[r2SCAN+rVV10] C14H11Br2N3O2 [P-1]: DOS effective mass md* of the conduction band = 13 mₑ, effective density of states in the conduction band at 300 K = 1.2e+21 per cm³, spacing of the two lowest CBs = 0.03 eV, effective hole mass for density of states calculations = 16 mₑ, Nv at 300 K = 1.5e+21 per cm³, E(VB) − E(VB−1) = 0.18 eV
[r2SCAN+rVV10] Ba6Bi2AsS [No. 14]: number of 5p electrons per barium atom in filled states = 6.0, mean energy of the filled barium 5p states measured from the Fermi level = -14.48 eV, number of 6s electrons per bismuth atom in filled states = 1.9, mean energy of the filled bismuth 6s states measured from the Fermi level = -10.43 eV, number of 6p electrons per bismuth atom in filled states = 4.9, mean energy of the filled bismuth 6p states measured from the Fermi level = -1.92 eV
[r2SCAN+rVV10] Mg2AuAlSe4 [No. 121]: ∂Eg/∂p = 68.9 meV/GPa, theoretical band-gap deformation potential dE_g/d ln V = -4.09 eV, theoretical volume deformation potential of the minimum direct band gap = -4.04 eV, B = 59.3 GPa
[DFT-r2SCAN] C1b MgAgAs: density of states at the Fermi level = 0.002 per eV per atom
[DFT-r2SCAN] Sr3Ag9Ga2 [No. 71]: average volume per atom = 22.4 Å^3/atom
[DFT-r2SCAN] Ra3In2O6 [I4/mmm]: DOS effective mass md* of the conduction band = 0.30 mₑ, effective density of states in the conduction band at 300 K = 4.2e+18 per cm³, spacing of the two lowest CBs = 1.41 eV, hole effective mass mh* = 1.2 mₑ, effective hole mass for density of states calculations = 2.7 mₑ, Nv at 300 K = 1.1e+20 per cm³
[r2SCAN+rVV10] AgBiSe2 [No. 166]: E_form = -0.18 eV/atom; vs experiment: AgBiSe2 (P-3m1): formation enthalpy -94.1 kJ/mol (298 K, EMF)
[r2SCAN + SOC] Bi2TeSCl2 [P3m1]: spin-splitting energy ΔE (VB) = 76 meV, spin splitting ΔCB = 270 meV, spin-splitting coefficient αCB = 1.7 eV Å
[DFT-r2SCAN] Y2Pd5Cu2Zn [No. 127]: density of states at the Fermi level = 0.36 per eV per atom
[DFT-r2SCAN] ThVN3 [P1]: number of 6d electrons per thorium atom in filled states = 1.5, mean energy of the filled thorium 6d states measured from the valence band edge = -3.29 eV, number of 5f electrons per thorium atom in filled states = 0.7, mean energy of the filled thorium 5f states measured from the valence band edge = -1.95 eV, number of 3d electrons per vanadium atom in filled states = 3.1, mean energy of the filled vanadium 3d states measured from the valence band edge = -3.30 eV
[DFT-r2SCAN] MnTa2Te4 [No. 12]: E_form = -0.42 eV/atom
[DFT-r2SCAN] Sr5Cd4In [No. 123]: product of resistivity and electron mean free path along the least favourable axis = 21.4 ×10⁻¹⁶ Ω m²
[DFT-r2SCAN] Nb4NiSi [No. 124]: E_form = -0.40 eV/atom
[DFT-r2SCAN] K3CuO3 [No. 2]: Bader partial charge averaged over K sites = 0.81 e, Bader partial charge averaged over Cu sites = 1.13 e, Bader partial charge averaged over O sites = -1.18 e
[r2SCAN+rVV10] KTa2Te4 [No. 12]: magnitude of the Ta quadrupole coupling constant = 969 MHz, highest ν_NQR(Ta) = 196 MHz
[DFT-r2SCAN] YRh2Sn [No. 225]: density of states at the Fermi level = 0.49 per eV per atom
[DFT-r2SCAN] Hf2Fe2Ir2ZnAl [P-4m2]: number of 3d electrons per zinc atom in filled states = 9.9, mean energy of the filled zinc 3d states measured from the Fermi level = -7.19 eV, number of 3p electrons per aluminum atom in filled states = 2.5, mean energy of the filled aluminum 3p states measured from the Fermi level = -3.67 eV
[DFT-r2SCAN] La2CuSnO6 [P21/m]: elastic modulus c44 = 66.5 GPa, elastic modulus c55 = 43.2 GPa, elastic modulus c66 = 75.6 GPa, elastic modulus c15 = 6.9 GPa, elastic modulus c25 = 1.0 GPa, elastic modulus c35 = 4.7 GPa
[DFT-r2SCAN] MnCoRuGe [No. 216]: average volume per atom = 12.8 Å^3/atom
[DFT-r2SCAN] La2InGe2 [No. 127]: number of 5p electrons per indium atom in filled states = 1.8, mean energy of the filled indium 5p states measured from the Fermi level = -2.34 eV, number of 4s electrons per germanium atom in filled states = 1.3, mean energy of the filled germanium 4s states measured from the Fermi level = -8.31 eV, number of 4p electrons per germanium atom in filled states = 2.8, mean energy of the filled germanium 4p states measured from the Fermi level = -2.33 eV
[DFT-r2SCAN] LiHgPO4 [No. 113]: electron effective mass = 0.42 mₑ
[r2SCAN shifted to the HSE06 gap] RaZn2As2 [No. 139]: theoretical absorption threshold measured from the band-gap energy = 0.56 eV, threshold energy for direct absorption of 10 per micrometer = 2.47 eV, optical absorption coefficient for vertical transitions at a wavelength of 589 nm = 5.0 per μm, ideal solar cell efficiency η (thickness L = 0.5 μm, direct absorption) = 8.2 %
[DFT-r2SCAN] Ra4Ni3CoS8 [Amm2]: Co–S nearest-neighbor distance = 2.29 angstrom, Ni–S nearest-neighbor distance = 2.32 angstrom, Ra–S nearest-neighbor distance = 3.23 angstrom
[DFT-HSE06] V(BF4)2 [C2/c]: theoretical minimum direct energy gap = 5.28 eV